formula; symmetry; method; compression modulus [GPa]
Ti₅ReMo₂; Pmm2, No. 25; DFT-r2SCAN; 158
Rb₂MgCrH₆; P3̄m1, No. 164; DFT-HSE06; 20
Ca2PdIn; P4/mmm; DFT-PBEsol; 48
Sc6NiZn5; Cmmm; PET-OMat-S (machine-learned potential); 78
CaMg₅ZnCu; Imm2, No. 44; DFT-r2SCAN; 39
Na₃Ba₃PBi₂; P6̄2m, No. 189; DFT-PBEsol; 29
VTa₂NbC₄; R3m, No. 160; PET-MAD-S 1.6 (machine-learned potential); 237
Y3LuW4N12; C2; SevenNet-l3i5 (machine-learned potential); 90
CuInTeS; P1; DFT-r2SCAN; 58
Sc₂Rh₄ZnAgB; I4mm, No. 107; DFT-HSE06; 163
SrTe3; P-421m; PET-OMat-S (machine-learned potential); 34
ZrRh; Cmcm, No. 63; DFT-PBEsol; 177
Pd2Ag2Zn; I4/mmm; DFT-PBEsol; 148
Pd₃Cu; Pm3̄m, No. 221; PET-OMAD-S (machine-learned potential); 180
Na₂AlGaP₂H₂; Cm, No. 8; PET-MAD-S 1.6+D3(BJ) (machine-learned potential); 43
TiMn2Ga5; I4/mmm; MACE-MPA-0 (machine-learned potential); 107